Simulation summary

[DFT (PBEsol)] KZrTe2 (space group #160), (11-20)-oriented surface, 6.1 Å slab: work function = 3.5 eV
[DFT (r2SCAN)] Ag6Al5 (space group #8), neutral silver vacancy (V_Ag) (site 1 of 6), 33-atom host supercell, Al-rich regime: formation energy = 0.5 eV
[HISS+SOC] CaInBr3, slab model of the (010) surface, approximately 14 Å thick, with Tl on the outermost In sites: electron affinity = 2.6 eV
[r2SCAN+rVV10] Pd2Ni2AgIn5 (space group P3m1): formation energy = -0.3 eV/atom